Q: What does hybrid DFT (HSE06) give for a (001) slab of plumbous fluoride (PbF2) (approximately 8 Å thick, with Sn on the outermost Pb sites)?
A: The conduction band minimum below the vacuum level is 2.14 eV.

Q: What does DFT (LDA) give for a two-dimensional (2D) nanosheet of HfTaSe4 (C2/m) (number of layers: 2)?
A: The WF is 5.13 eV.

Task: estimate the DFT (LDA) result for a Sb_{Cd} center (site 1 of 2) in Cd2TiSnO6 (R3) (substitution level 1/8) (remark: doubtful: it includes the strain energy of another functional's geometry).
Answer: substitution energy E_sub 1.22 eV

Q: What does vdW-DF2 give for an Ag_{Cd} center in MgCdZn2O4 (Amm2) (25% Ag-doped)?
A: The cell spin magnetic moment is 1 Bohr magnetons and the largest local spin magnetic moment μ_spin is 0.302 Bohr magnetons.